DFT results

crystal; space group; method; incompressibility [GPa]
ScInWO₆; P3̄1c; MACE-MPA-0+D3(BJ) (machine-learned potential); 156
Ga2B4As3Bi3; P3m1; PBEsol; 81
HgZn₄STe₄; R3m; PET-MAD-S 1.6 (machine-learned potential); 48
La₂NbAsO₈; I4̄m2; MACE-MPA-0+D3(BJ) (machine-learned potential); 117
ScIn₂Te₂S₂; Cm; PET-OMat-S (machine-learned potential); 23
TaNbCrRu; P4mm; MACE-MPA-0 (machine-learned potential); 250
AgAuZnSiTe4; I-4; PET-OMat-S (machine-learned potential); 43
ZrVMo; P3m1; PBEsol; 165
MoGeC₂; P3m1; PBEsol; 206
Ta3In3Al2; P-62m; PBEsol; 129
VCrIr₃Mn₃; P6̄m2; PBEsol; 323
VGe₂I₆; C2/m; rVV10; 21
VCo₃Se₄; P4̄3m; LDA; 65
Cu₂CdGeSe₂Te₂; Fmm2; PET-OMat-S (machine-learned potential); 50
W₂IrRh; Cmmm; PET-OMAD-S (machine-learned potential); 303
Y₄AgIn; P4/mmm; PBEsol; 56
In₂GaAl₂N₅; I4̄m2; PBEsol; 170
La₂Zn₂AsSbO₂; P4mm; PBEsol; 71
ZnCdHgSe₂Te; Cm; MACE-MPA-0 (machine-learned potential); 42
Cd₂ZnSe₂Te; P3m1; PBEsol; 52
YAg₂Al₃; P6/mmm; HSE06; 92
MgAl₂Te₄; R3̄m; PET-MAD-S 1.6+D3(BJ) (machine-learned potential); 30
Tl2TeS4; I4/m; PBEsol; 17
BeZnTeS; Cm; PET-OMAD-S (machine-learned potential); 65